Compound, Space group, System, Functional, Remark, Result
MgAg2GeS4, I-4, "(100) surface, 8.5 Å film", DFT-LDA, doubtful: it includes the strain energy of another functional's geometry, surface energy 0.7 J/m^2
monoclinic YSbS3(010) surface, P2_1/m, d_slab = 12.2 Å, HISS, -, theoretical bandgap energy 2.5 eV
SrBi2S6, P-31m, -, GGA-PBEsol, -, N(E) within ~0.4 eV of EF 0.637 states/eV per atom
Tl4ZrSe4, C2/m, -, rev-vdW-DF2, -, ΔEf -0.7 eV/atom
orthorhombic NbRuCoNi, Pmmm, -, r²SCAN, -, N(E) within ~0.4 eV of EF 0.641 states/eV per atom; spin polarisation near the Fermi level -27.59 %; maximum site-projected spin moment 1.299 μ_B
hexagonal RhAl6Ge2(10-10) surface, P-62m, d_slab = 17.5 Å, MS-B86bl, -, E_vac − EF 3.7 eV
tetragonal SrRhCoAs2(100) surface, I-4m2, d_slab = 7.8 Å, r²SCAN, -, E_vac − EF 4.0 eV
hexagonal LaAgSb, P6_3/mmc, "Bi-for-Sb substitution, on 1 of 12 sublattice sites", optB88-vdW, doubtful: it includes the strain energy of another functional's geometry, substitutional energy 0.4 eV
cubic Ca2Rh6B(111) surface, Fm-3m, d_slab = 14.0 Å, GGA-PBEsol, -, N(E) within ~0.2 eV of EF 0.764 states/eV per atom
CaFeNiAs2, I-4m2, "(100) surface, 6.0 Å film", HSE, not the ground state; doubtful: it includes the strain energy of another functional's geometry, surface energy 1.0 J/m^2
tetragonal In3P2As, I-4m2, -, GGA-PBEsol, -, volume per atom 26 A^3/atom
Ta2Nb2Mn, I4/mmm, "Sc substituting for Ta, 1 in 10", r²SCAN, -, N(E) within ~0.4 eV of EF 0.935 states/eV per atom
IrCo, R3m, "Ru substituting for Co (site 4 of 4), 6.25% Ru", r²SCAN, not the ground state, a 2.653 Å; c 50.75 Å; mean dopant-site bond length (CN = 12) 2.652 Å; relative change in mean atomic volume 0.335 %
monoclinic Au3In2Bi2(001) surface, C2/m, d_slab = 11.5 Å, HSE, -, E_vac − EF 3.9 eV
orthorhombic Ca3Ag2Zn, Cmmm, -, GGA-PBEsol, -, K0 41 GPa
rhombohedral SnGe4Se4Te(11-20) surface, R3m, d_slab = 8.0 Å, PET-MAD-S 1.6 (machine-learned potential), -, surface energy 0.3 J/m^2